First-principles data

1. Se3SnZr (R3m): PBE (remark: doubtful: it includes the strain energy of another functional's geometry) formation energy per atom -0.81 eV atom⁻¹